With BEEF-vdW on rev-vdW-DF2 geometries, we obtain for an ordered monolayer of the amine C8H19N (R-NH2 → RNH2*, R = octyl) on clean Ni(111) (Γ = 4.81 molecules nm⁻², 1/cell) (remark: not checked against measurements) an energy change per molecule on reaction of the gas with the uncoated surface (negative if energy is released) of -0.95 eV and a bare-surface work function Φ0 of 5.27 eV.